Simulation summary

HSE12+SOC predicts that Ta<sub>2</sub>Se in P4/nmm, #129 has a density of electronic states g(E) within roughly 0.2 eV on either side of the Fermi level of 0.383 states/eV per atom.
hybrid DFT (HSE06) predicts that Sc<sub>3</sub>S<sub>2</sub> in R-3m, #166 (-1.2% strain applied along the [0001] axis) has a density of electronic states g(E) within roughly 0.2 eV on either side of the Fermi level of 0.583 states/eV per atom.
hybrid DFT (HSE06) predicts that InZn<sub>2</sub>PdSr in Imm2, #44 has a density of electronic states g(E) within roughly 0.2 eV on either side of the Fermi level of 0.477 states/eV per atom.
TPSS gives Ag<sub>3</sub>PSe<sub>4</sub> in P-43m, #215 a density of electronic states g(E) within roughly 0.2 eV on either side of the Fermi level of 0.151 states/eV per atom.
DFT (r2SCAN) gives CuZr2Sb3 in P-4m2 a density of electronic states g(E) within roughly 0.2 eV on either side of the Fermi level of 0.489 states/eV per atom.
DFT-PBEsol gives Ga<sub>3</sub>SbNAs<sub>3</sub> in Pmm2, #25 (keeping the Ga<sub>3</sub>AlNAs<sub>3</sub> lattice) a density of electronic states g(E) within roughly 0.2 eV on either side of the Fermi level of 0.421 states/eV per atom.
TM predicts that B2 CuPd in Pm-3m, #221 (-1.5% biaxial (111) strain at constant perpendicular cell length) has a density of electronic states g(E) within roughly 0.2 eV on either side of the Fermi level of 0.921 states/eV per atom, a Fermi velocity averaged over the Fermi surface of 3.241 10⁵ m/s, a strain energy per atom of 9.959 meV/atom and a mean in-plane normal stress in the tension-positive convention of -7.476 GPa.
HISS gives WC-type ZrS in P-6m2 a density of electronic states g(E) within roughly 0.2 eV on either side of the Fermi level of 0.047 states/eV per atom.